Within r²SCAN, a neutral cadmium vacancy in CdHg3Se3Te (R3m) (32-atom simulation cell) is found to have a mean radial shift ⟨Δr⟩ of the defect's first neighbours (negative if inward) of -0.222 angstrom and a max. displacement of host atoms of 0.386 angstrom.

Within r²SCAN, a neutral silicon antisite on the germanium site (next to 1 Si and 3 Sn) in ordered Sn0.5Si0.125Ge0.375 (Pm) (32-atom simulation cell) is found to have a mean radial shift ⟨Δr⟩ of the defect's first neighbours (negative if inward) of -0.033 angstrom and a max. displacement of host atoms of 0.038 angstrom.

A neutral aluminum vacancy (site 2 of 2) in AlBAs2 (R3m) (72-atom simulation cell) was studied in r²SCAN, where its mean radial shift ⟨Δr⟩ of the defect's first neighbours (negative if inward) equals -0.304 angstrom and its max. displacement of host atoms equals 0.341 angstrom.

Within r²SCAN, a neutral gold vacancy in Rb4AuICl2 (P2/m) (32-atom simulation cell) is found to have a mean radial shift ⟨Δr⟩ of the defect's first neighbours (negative if inward) of 0.031 angstrom and a max. displacement of host atoms of 0.033 angstrom.

Within r²SCAN, a neutral yttrium vacancy in SrCa2YSe4 (P2/m) (32-atom simulation cell) is found to have a mean radial shift ⟨Δr⟩ of the defect's first neighbours (negative if inward) of 0.155 angstrom and a max. displacement of host atoms of 0.183 angstrom.

A neutral silver vacancy (site 3 of 3) in MgSc4Ag5 (P4/mmm) (40-atom simulation cell) was studied in r²SCAN, where its mean radial shift ⟨Δr⟩ of the defect's first neighbours (negative if inward) equals -0.081 angstrom and its max. displacement of host atoms equals 0.125 angstrom.

Within r²SCAN, a neutral selenium vacancy in Hf5Se4 (I4/m) (27-atom simulation cell) is found to have a mean radial shift ⟨Δr⟩ of the defect's first neighbours (negative if inward) of -0.025 angstrom and a max. displacement of host atoms of 0.082 angstrom.

Within r²SCAN, a neutral platinum vacancy (site 2 of 2) in K3Pt2O4 (Cmcm) (36-atom simulation cell) is found to have a mean radial shift ⟨Δr⟩ of the defect's first neighbours (negative if inward) of 0.327 angstrom and a max. displacement of host atoms of 0.355 angstrom.

A neutral niobium vacancy in Sr2Nb2O7 (C2/m) (33-atom simulation cell) was studied in HSE, where its mean radial shift ⟨Δr⟩ of the defect's first neighbours (negative if inward) equals -0.184 angstrom and its max. displacement of host atoms equals 1.053 angstrom.

A neutral nitrogen vacancy (site 1 of 8) in InGaAl2N4 (Pm) (32-atom simulation cell) was studied in r²SCAN, where its mean radial shift ⟨Δr⟩ of the defect's first neighbours (negative if inward) equals -0.001 angstrom and its max. displacement of host atoms equals 0.272 angstrom.

A neutral selenium vacancy (3-fold site) in K2Li2HfSe4 (C2/m) (27-atom simulation cell) was studied in r²SCAN, where its mean radial shift ⟨Δr⟩ of the defect's first neighbours (negative if inward) equals 0.278 angstrom and its max. displacement of host atoms equals 0.457 angstrom.

Within r²SCAN, a neutral cobalt antisite on the molybdenum site (site 2 of 2) in Mo2Rh3Co3 (P-6m2) (24-atom simulation cell) is found to have a mean radial shift ⟨Δr⟩ of the defect's first neighbours (negative if inward) of -0.016 angstrom and a max. displacement of host atoms of 0.032 angstrom.

A neutral K vacancy in K2HfTaO6 (Fm-3m) (40-atom cell) was studied in r²SCAN, where its mean radial shift ⟨Δr⟩ of the defect's first neighbours (negative if inward) equals 0.046 angstrom and its max. displacement of host atoms equals 0.046 angstrom.

Within r²SCAN, a neutral copper antisite on the gold site (site 3 of 3) in Ca6Au5Cu (C2/m) (36-atom simulation cell) is found to have a mean radial shift ⟨Δr⟩ of the defect's first neighbours (negative if inward) of -0.001 angstrom and a max. displacement of host atoms of 0.052 angstrom.

Within r²SCAN, a neutral strontium vacancy in Sr2IrCu3Ga4 (P-4m2) (30-atom simulation cell) is found to have a mean radial shift ⟨Δr⟩ of the defect's first neighbours (negative if inward) of -0.040 angstrom and a max. displacement of host atoms of 0.145 angstrom.

Within r²SCAN, a neutral nitrogen vacancy (next to 4 In) in ordered In0.8Ga0.2N (Imm2) (30-atom simulation cell) is found to have a mean radial shift ⟨Δr⟩ of the defect's first neighbours (negative if inward) of -0.071 angstrom and a max. displacement of host atoms of 0.099 angstrom.